First-principles data

| Formula | Symmetry | Case | Theory | Remark | Result | experimental value |
|---|---|---|---|---|---|---|
| Ti2V2Si3Ge | Pm | +2.4% uniaxial strain along [100], other dimensions held | MACE-MPA-0 (machine-learned potential) | - | energy relative to the unstrained cell 7.043 meV/atom; uniaxial stress, positive in tension 6.351 GPa | - |
| Zn$_{2}$Sn$_{2}$P$_{3}$As | C2 | -1% biaxial strain parallel to (010) | DFT (PBEsol) | - | lattice constant a 12.60 Å; lattice constant b 5.725 Å; lattice constant c 5.624 Å; density 4.904 g/cm³; mean distance to the nearest neighbour 2.401 Å; shortest distance from P to its first shell of neighbours 2.347 Å | - |
| KLiBr$_{3}$ | R$\bar{3}$c | - | DFT (PBE) | - | density of states within about 0.2 eV of the Fermi level 1.105 states/eV per atom | - |
| BaCrSb2 | I4/mmm | at 6 GPa | DFT (PBE) | - | net moment 0.0 μB/atom | - |
| ScZnTlC$_{2}$ | P$\bar{4}$m2 | at p = 5 GPa | DFT (LDA) | doubtful | density of states within about 0.2 eV of the Fermi level 0.139 states/eV per atom | - |
| HfNb$_{2}$Mo$_{3}$N$_{6}$ | P3m1 | +3% uniaxial deformation along [1$\bar{1}$00] | DFT (r2SCAN) | - | density of states within about 0.4 eV of the Fermi level 0.397 states/eV per atom; energy relative to the unstrained cell 10.87 meV/atom; uniaxial stress, positive in tension 11.15 GPa | - |
| OsSnO | Pmn21 | +1.2% biaxial strain in the (001) plane | DFT (PBEsol) | doubtful: the gap is so narrow that the bands may be inverted | mean electron mass 0.69 m_e | - |
| TaP | P63mc | - | PET-MAD-S 1.6 (machine-learned potential) | doubtful: it relaxed to a cell whose proportions differ from the given one's by over 8% | energy of formation -0.1 eV/atom | - |
| trigonal GST-225 | - | - | rVV10 | - | lowest optical phonon at the zone centre (negative if imaginary) -57.69 cm⁻¹ | - |
| Sc$_{3}$AlSi | Pm$\bar{3}$m | - | DFT (r2SCAN) | - | volume 25 Å³/atom | - |
| RbCuVF5 | Imma | - | DFT (r2SCAN) | - | net moment 0.2 μB/atom | - |
| Pb$_{2}$MnHgO$_{4}$ | P4/mmm | at p = 5 GPa | RPBE | - | net moment 0.0 μB/atom | - |
| In$_{2}$PAs | R3m | - | WC | - | energy of formation -0.2 eV/atom | - |
| GeSi$_{7}$ | P$\bar{4}$3m | -1.5% biaxial strain parallel to (001) | HSE06@PBE | - | computed smallest direct gap 0.822 eV | - |
| rock-salt tin monotelluride | - | - | r²SCAN+SOC | - | longitudinal speed of sound in a polycrystal 3.637 km/s; transverse speed of sound in a polycrystal 2.173 km/s; elastic Debye temperature 224.9 K | longitudinal speed of sound 3250 m/s (ultrasonic pulse echo), transverse speed of sound 1750 m/s (ultrasonic pulse echo), Debye temperature 184 K (from elastic constants, ultrasonic pulse echo) |
| Ta$_{2}$ZrN$_{3}$ | P$\bar{6}$m2 | - | PET-OMat-S (machine-learned potential) | - | lowest optical phonon at the zone centre (negative if imaginary) 58.79 cm⁻¹ | - |